Calculated properties

* [IrCl3(H2O)3](aq), octahedral, singlet: B3LYP-D4/C-PCM with no outer waters minimum Ir–Cl bond length 2.344 angstrom, longest Ir–Cl bond distance 2.383 angstrom, minimum Ir–O(H2O) bond distance 2.077 angstrom, longest Ir–O(H2O) bond 2.128 angstrom